Computed values

At the RPBE level, PrNiH3 in Cmcm (compare: mixture) (remark: 4f moments left out) shows a highest RPBE on-site magnetic moment of 0.53 Bohr magnetons.